Crystal & Symmetry & Theory & Remark & Result \\
\hline
CsTlI2 & R3m & GGA-PBEsol & - & mean electronic relative permittivity 4.061; long-wavelength refractive index (mean over directions) 2.015; birefringence (extraordinary less ordinary index) -0.040 \\
LiZrPdAl & F$\bar{4}$3m, cubic & GGA-PBEsol & doubtful & mean electronic relative permittivity 21.33; long-wavelength refractive index (mean over directions) 4.618 \\
CaWSeO$_{3}$ & P1, triclinic & GGA-PBEsol & - & mean electronic relative permittivity 5.500; long-wavelength refractive index (mean over directions) 2.345 \\
Ca4AsS2Cl & I4/mmm & GGA-PBEsol & doubtful & mean electronic relative permittivity 6.077; mean lattice thermal conductivity at 300 K 9.031 W/(m K); lattice thermal conductivity across the c axis at 300 K 10.57 W/(m K); lattice thermal conductivity along the c axis at 300 K 5.963 W/(m K); mean lattice thermal conductivity at 300 K with a single isotope of each element 9.232 W/(m K); long-wavelength refractive index (mean over directions) 2.465 \\